CoCuNiSi3 (R3m) by v2-sregTM -> mean density of states in a window of roughly ±0.4 eV centred on E_F 0.463 states/eV per atom